O vacancy at the 180° domain wall on (010) in polar orthorhombic (Pca2₁) HfO2, with the tetragonal pattern reversed and the polar layers in register, which is locally Pbca, at -2% biaxial strain across the polar axis, charge 0, defect at (0.25, 0.75, 0.25) of the non-polar parent's cell, 3-fold O site, one defect per 52 Å² of wall | HSE06 on r²SCAN+rVV10 geometries (remark: not checked against measurements) | defect binding energy at the domain wall, where positive values favour binding 0.018 eV | magnitude of the defect energy difference between the two domains 0.000 eV
AlP (F-43m), substitutional Si on the P site at the Al-core 30° Shockley partial, Burgers vector 1/6⟨112⟩, line along ⟨110⟩, glide plane (111), core structure: glide set, with its core atoms paired along the line, one defect per 15.5 Å of line | r²SCAN | nearest-neighbor distance of Si in bulk, q = -1 2.38 angstrom | q_Löwdin(Si), bulk, defect charge -1 -0.44 e
reactant adduct in the vapor-phase protolysis step TaCl5 + CH3SH → Ta(CH3S)Cl4 + HCl, singlet state | ωB97X-D3(BJ) | separation of the hydrogen and chlorine atoms between which the reaction forms a bond 2.90 angstrom | Mayer bond order of the H–Cl bond formed in the reaction 0.00
*BCl2 → *BCl + *Cl over Rh(100) | r²SCAN+rVV10//rev-vdW-DF2 (remark: the same calculation in rev-vdW-DF2 missed its lab check; no saddle was found on the path) | forward barrier on the proposed reaction coordinate, measured from the adsorbed reactant 0.29 eV
α-cristobalite SiO2(101) with a single-silanol density of 4.9 nm⁻², band of the antisymmetric deformation of CH3 bonded to C (mixed with the scissor of CH2 bonded to C and N; 4 modes per cell) at the reacting site after the step O-H* + SiMe3(NEt2) → O-SiMe2(NEt2)* + CH4, cell area 1.6 nm² | rev-vdW-DF2 (remark: such values missed their lab check in r2SCAN+rVV10; the product may have lower forms) | intensity-weighted band centre (harmonic) 1437 cm^-1
anatase TiO2(001) hydroxylated to 4.7 terminal OH groups/nm², surface Ti atom (bonded to 6 O; 1.4 Å below the adsorbate-free surface's top heavy atom) beside intact adsorbed Si(nPr)(OMe)3, surface coverage 0.78 nm⁻² | r²SCAN+rVV10 (remark: the real surface's full reconstruction is left out) | length of the shortest titanium–oxygen bond 1.80 angstrom | maximum Ti–O bond length 2.17 angstrom
Pt grown on Pt(111) by thermal MeCpPtMe3/N2O ALD, doses: 10 Pa for 2 s then 100 Pa for 10 s, with 5 s purges | a mean-field microkinetic model on optB88-vdW//rev-vdW-DF2 (worse than guessing on published processes) (remark: this model missed its lab check; the model has no sink for the precursor's carbon, so any that stays limits growth; no growth of Pt, with solid C favoured; that may be false, as this functional puts deposition too far uphill) | net Pt GPC at 100 °C 0.00 atoms/nm² | net Pt GPC at 200 °C 0.017 atoms/nm²
Si(111) with a full monolayer of OH groups in on-top sites, band of the Si-O stretch of OH bonded to Si (4 modes per cell) at the reacting site after the step O-H* + MoO2Cl2 → O-MoO2Cl* + HCl, cell area 1.2 nm² | r²SCAN+rVV10 (remark: an idealized termination; the product may have lower forms) | average interatomic distance in the bonds that stretch 1.661 angstrom | Cartesian force constant of the bonded pair projected onto the bond axis 23.7 eV/Å²
corundum (Al2O3), La replacing Al, total magnetic moment 1 μB for q = +1 and 0 μB for q = 0 | r²SCAN (remark: such values missed their lab check) | ħΩ (charge +1, +1/0 configuration coordinate) 39 meV | Franck–Condon energy E_FC in final charge state 0, from the ground-state geometry of initial charge state +1 0.72 eV | HR factor, q = 0, starting at the q = +1 geometry 11 | ħΩ (charge 0, +1/0 configuration coordinate) 46 meV | emission linewidth at 0 K for electron capture by the +1 charge state 0.58 eV
bare Si0.5Ge0.5(100), with buckled dimers (p(2×2)), surface Ge atom (bonded to 2 Si and Ge, and to C of the adsorbate; 0.5 Å below the adsorbate-free surface's top heavy atom) beside intact adsorbed acetylacetone (enol), coverage 0.82 per nm² | r²SCAN ΔSCF on r²SCAN+rVV10 geometries (remark: one random arrangement of the alloy; a 3p hole stands in for the 3d one) | Ge 3d5/2 BE (vs. E_vac of the adsorbate-free surface, one-point calibration to experiment) 33.87 eV | Ge 3d5/2 CLS relative to the substrate component -0.05 eV | ΔBE_initial(Ge 3d5/2) vs. substrate peak -0.14 eV | final-state term of ΔE_B(Ge 3d5/2) relative to the substrate peak 0.09 eV
saddle point for breaking the Si-N bond of the Si(CH3)3-NHSiH3 cluster (SiCN model) by the H2PO4⁻ anion in water, 3 further explicit waters, etchant at 1 mol/L, direct path with no adduct; at this point: Si-O forms and Si-N breaks | ωB97M-V/SMD//B3LYP-D4 | Si–N(leaving group) Wiberg bond index 0.53 | IAO partial charge of the central Si 1.49 e | IAO charge on the leaving N -0.92 e | Wiberg bond order (WBO) of the forming silicon–oxygen bond 0.08
ordered Hf0.5Zr0.5O2 (Pc), F–La complex (F_{O}–La_{Hf}), polar orthorhombic phase, Hf and Zr in alternate (001) planes, charge -1, spin 1/2, on the O site with 1 Hf and 2 Zr at a mean 2.11 Å, about C1 symmetry, nucleus: O with 2 Zr at 2.06 to 2.23 Å, 1 Hf at 2.15 Å and 1 La at 2.82 Å, 2.23 Å from the atom with the most spin | HSE06 | ¹⁷O A-tensor eigenvalue of smallest magnitude 0.01 MHz | ¹⁷O HFC principal value A_ii (second largest in magnitude) 0.61 MHz | ¹⁷O HFC principal value A_ii (greatest in magnitude) -13.8 MHz | core spin-polarisation contribution to A_iso(¹⁷O) 2.98 MHz
reaction CH* → C* + H* on Sc/Si-terminated ScSi(010) (axes c < a < b) | harmonic transition-state theory on r²SCAN+rVV10//rev-vdW-DF2 (remark: the same calculation in rev-vdW-DF2 missed its lab check on barriers) | log10(k_1/s⁻¹), forward step, T = 200 °C -0.1 | log10(k_1/s⁻¹), forward step, T = 300 °C 2.2 | log10(k_1/s⁻¹), forward step, T = 400 °C 3.8 | log10 of the reverse rate constant in s⁻¹ at 300 °C, per site at unit coverages 7.0
amorphous In-Ga-Zn oxide (In:Ga:Zn = 1:3:2), O atom (bonded to 2 Ga and 1 Zn; 2.64 Å from the defect) at an O vacancy with one H 3.8 Å away (charge -1; as H on metal; the missing O was bonded to 3 Ga; the metals nearest to the vacant site are Ga at 1.4 Å, In at 2.1 Å, Zn at 2.4 Å, Ga at 3.3 Å and Ga at 3.4 Å) | r²SCAN (remark: not checked against measurements; a learned potential made the glass; metals trap two of the electrons, and in HSE06 such forms are almost never as stable as charge +1; without the cell's charged background, about 0.2 eV higher per unit of positive charge; with the core hole its sign may differ) | initial-state chemical shift of the O 1s binding energy from its mean in the defect-free film -0.25 eV | initial-state chemical shift of the O 1s XPS binding energy from the same atom's defect-free value -0.44 eV
interstitial O atom near the interface of a HfO2 layer on Ge(001), 0.5 Å into the Ge from interface 1, the upper (001) face of Ge against HfO2, bonded to 2 Ge at charge +2, bonded to 1 Ge + 1 Hf at charge -2 | HSE06 (remark: one site in one model; includes a wider rearrangement of the stack; not converged with the cell's size; this method missed its lab check) | ε(+2/0) − E_VBM, Ge 0.34 eV | (+2/0) charge transition level below the CBM of Ge 0.32 eV | (+2/0) charge transition level above the VBM of amorphous HfO2 2.23 eV | (+2/0) charge transition level below the CBM of amorphous HfO2 3.33 eV
Pt2Si (I4/mmm), suspended 0.92 nm diameter [110]-oriented nanowire, 24-atom Pt16Si8 repeat unit, axial transport at 300 K | PBEsol on rescaled r²SCAN geometries (remark: not checked against measurements; very sensitive to the Fermi level) | conductance in the ballistic limit 1.34 G₀ | conductance per unit cross-section in the ballistic limit 0.157 ×10¹⁵ S/m² | ballistic G/A as a fraction of the bulk value 0.290 | (σ/τ)/(σ/τ)_bulk at equal constant τ 0.0889
amorphous In-Ga-Zn oxide (In:Ga:Zn = 2:3:1), O atom (bonded to 3 In and 1 Zn at 1.94 to 2.29 Å), defect-free, quenched sample 3 | r²SCAN with semicore states (remark: such values missed their lab check; a learned potential made the glass) | NQCC C_Q for ¹⁷O 3.89 MHz
reactant complex of the gas-phase ligand exchange Sb(N(CH3)2)3 + Zn(C2H5)2 → Sb(N(CH3)2)2(C2H5) + Zn(N(CH3)2)(C2H5), singlet state | PW6B95-D3(BJ)//ωB97X-D3(BJ) (remark: not checked against measurements) | H(298 K) − ΣH(free reactants, 298 K) -51.1 kJ mol⁻¹
reaction Ni(EtCp)2* → Ni(cyclo[C(CHCH3)CHCHCHCH])(EtCp)* + H* on Al-terminated Ni2Al3(10-11) | optB88-vdW//rev-vdW-DF2 (remark: this method puts whole depositions too far uphill) | reaction energy E_rxn, non-interacting separate adsorbates -2.68 eV
the reaction Mo(acac)* + O* → Mo* + CH3C(O)2CHC(CH3)O* on Mo(111), acac: acetylacetonate | harmonic transition-state theory on rev-vdW-DF2 (remark: this method missed its lab check on barriers; the saddle is only one stage's, and another may be higher; DFT didn't follow the whole path) | log₁₀(k_1/s⁻¹), forward step, per site with θ = 1 for each adsorbed reactant, T = 200 °C -6.3 | log₁₀(k_1/s⁻¹), forward step, per site with θ = 1 for each adsorbed reactant, T = 300 °C -3.1 | log₁₀(k_1/s⁻¹), forward step, per site with θ = 1 for each adsorbed reactant, T = 400 °C -0.8 | log10 of the reverse rate constant in s⁻¹ at 300 °C, per site at unit coverages 3.7
Mn-doped ZnO (P63mc, 6.25% of Zn sites substituted, 2.6×10²¹ cm⁻³), periodic dopants in charge state q = 0, undoped lattice parameters from r2SCAN, w/o SOC | TASK on r²SCAN geometries (remark: not checked against measurements) | impurity scattering potential for electrons (rms matrix element times cell volume) at q = 0.60 Å⁻¹ and 1.05 eV from the conduction band edge 29 eV Å³
CoCl2(10-14) plus one CoCl2 unit, ligand transfer Cl* + HCOOH → HCOO* + HCl, which hands HCOO to the added Co atom (originally bonded to 4 Cl), 1.49 nm² surface cell | r²SCAN+rVV10 | ZPE correction to the adsorption energy before reaction 0.06 eV | zero-point vibrational energy correction to the overall reaction energy, separated reactants to separated products -0.10 eV
cubic GaAs, Zn replacing Ga, global-minimum configuration found for each charge state | HSE06 | ΔE_form at ε_vol = -1.5% (hydrostatic), q = -1, E_F at VBM -3 meV | ΔE_form at ε_vol = +1.5% (hydrostatic), q = -1, E_F at VBM 2 meV | formation enthalpy change of the defect in charge state -1 with -2% equibiaxial strain in the (001) plane, Fermi energy at the valence-band edge -91 meV | formation enthalpy change of the defect in charge state -1 with +2% equibiaxial strain in the (001) plane, Fermi energy at the valence-band edge -139 meV | formation energy relative to the unstrained crystal at -1% strain under [110] uniaxial stress, charge -1, Fermi energy at the valence band edge -61 meV | formation energy relative to the unstrained crystal at +1% strain under [110] uniaxial stress, charge -1, Fermi energy at the valence band edge -34 meV
pristine β-Ga2O3(010), reaction Ga* + iPrOH(g) → Ga(OiPr)* + H* (on O) at a top Ga atom (originally bonded to 3 O), 1.37 nm² surface cell | HSE06-D3(BJ)//r²SCAN+rVV10 (remark: not checked against measurements; a state may be metastable; the surface is metastable, as it has a lower form) | reaction energy of the ligand's uptake -3.26 eV
ZnSe (F-43m) with Cu on 6.25% of the Zn sites (1.4×10²¹ cm⁻³), periodic array of neutral dopants, at the undoped r2SCAN lattice | r²SCAN (remark: the same calculation in HSE06 missed its lab check) | spin-orbit correction to the optical mass of the rigid-band host at equal hole concentration 26 %
cubic diamond (C), interstitial C, charge -1, D2 but nearly D2d symmetry, local vibrational mode: the highest of 2, mainly a stretch of C-C | r²SCAN | mode kinetic energy fraction on the defect C 0.52 | modal kinetic energy fraction (one C at 1.29 Å from the defect C) 0.46 | tilt of the defect C atom's oscillation direction away from ⟨100⟩ 2 °
H3O⁺-assisted cleavage of the Si–N bond of Si(OH)3-NHSiH3 (a Si3N4 model cluster) by H3PO4 in water, with 3 extra water molecules treated explicitly, 1 mol L⁻¹ preassembled etchant, via an associative pathway | r²SCAN-D4/SMD//B3LYP-D4 (remark: this method missed its lab check; the change with temperature is unreliable; ωB97M-V's Si-N barriers are far below those from measured etch rates) | log10 k (Eyring, per bond, k in s⁻¹, 80 °C, 1 M preassociated etchant) 5.7 | log10 k (Eyring, per bond, k in s⁻¹, 160 °C, 1 M preassociated etchant) 4.9
rutile SnO2 (P4_2/mnm), N–vacancy complex (N_{O}–V_{O}), charge +1, Cs but nearly C2v symmetry, local vibrational mode: the only one | r²SCAN | mode kinetic energy fraction on the defect N 0.89 | fraction of the mode's kinetic energy on a Sn atom 1.98 Å from the defect's N atom (larger fraction of 2 such atoms) 0.02 | squared amplitude of the normalised mass-weighted eigenvector on a Sn atom 1.98 Å from the defect N, smaller of 2 such values 0.02 | angle between the c axis and the displacement of the defect N atom 0 °
added Ti atom in organosilicate glass (SiCOH), methyl-to-silicon ratio 2:3, q = +2, E_F = E_g/2 above the VBM, average of the lowest-energy sites of all cells | DD-PBE0 on r²SCAN geometries (remark: not checked against measurements; the glass is a bond-switching model) | incorporation energy relative to an isolated Ti atom -3.78 eV
SrF2 (Fm-3m), fluorite-type structure, in shear on (001) along [110], other stresses relaxed | r²SCAN (remark: not checked against measurements; in r2SCAN an instability sets in before the peak) | engineering shear strain γ at the ideal shear strength 28 %
CaMgSi2O6 with an amorphous structure, one triplet O2 molecule, site of lowest insertion energy in one supercell, nearest atom of the unperturbed glass 2.24 Å from its center, tightest contact O–O 2.48 Å, thermal motion neglected | r²SCAN+rVV10 (remark: a learned potential made the glass; the search can miss sites where the gas takes an electron or reacts) | largest harmonic wavenumber of the guest species with the host immobilized 1590 cm^-1 | 2nd highest harmonic frequency from the guest-only partial Hessian 260 cm^-1 | ω_harm of the guest (3rd highest mode, fixed host) 220 cm^-1 | rigid-host harmonic frequency ω of guest mode 4 (in descending order of frequency) 150 cm^-1 | rigid-host harmonic frequency ω of guest mode 5 (in descending order of frequency) 140 cm^-1 | rigid-host harmonic frequency ω of guest mode 6 (in descending order of frequency) 90 cm^-1
amorphous Ga-Zn oxide (Ga:Zn = 5:1), Ga atom (bonded to 4 O; 3.79 Å from the defect) at an O vacancy holding one H (charge +1; as H on metal; the missing O was bonded to 3 Ga; nearest metals Ga at 1.9 Å, Ga at 2.0 Å, Ga at 2.3 Å, Ga at 3.4 Å and Ga at 3.4 Å) | LAK on r²SCAN geometries (remark: such values missed their lab check; a learned potential made the glass) | ⁷¹Ga quadrupole coupling C_Q (eQV_zz/h) 8.1 MHz